First-principles data

Al0.75Sc0.25N (wurtzite), Ga content 8.33% of cation sites ((0001) film, +1% biaxial strain, Al32Sc12Ga4N48 SQS cell, homogeneous polarization switching via the h-BN-like structure) was studied in DFT-r2SCAN (remark: not checked against measurements), where its switching barrier equals 250.2 meV per formula unit and its energy of the reversed state relative to the start, with the dopants left in place equals 5.0 meV per formula unit. Within HSE06 on r2SCAN+rVV10 geometries, charge-compensated Nb-doped polar orthorhombic Hf0.5Zr0.5O2 (Pca2_1) with Nb on 12.5% and vacancies on 3.12% of the cation sites (stress-free, one SQS (Zr14Hf13Nb4O64), homogeneous switching, polar layers become spacers and spacers become polar) (remark: not checked against measurements; the band's highest image may be no saddle) is found to have a switching barrier of 45.3 meV per formula unit. Within DFT-r2SCAN, wurtzite ZnO with Mg on 16.7% of the cation sites ((0001) film at -3% biaxial strain, one quasi-random Zn40Mg8O48 cell, lowest unconstrained path found for polarization reversal in 48 formula units) (remark: not checked against measurements) is found to have a switching barrier of 67.8 meV per formula unit. Within r2SCAN+rVV10, Ga,Sc-codoped polar orthorhombic (Pca2_1) Hf0.5Zr0.5O2 with Ga on 3.12% and Sc on 3.12% of the cation sites and compensating vacancies on 1.56% of the O sites (σ = 0, Hf15Zr15GaScO63 SQS (one configuration), homogeneous P reversal through P4_2/nmc) (remark: not checked against measurements) is found to have a switching barrier of 51.5 meV per formula unit, an energy of the reversed state relative to the start, with the dopants left in place of 31.4 meV per formula unit and a spontaneous polarization (half the charge switched along c) of 48.1 μC/cm².